Ge2S3Se in No. 156
functional: optB88-vdW
density of states within about 0.2 eV of the Fermi level: 0.166 states/eV per atom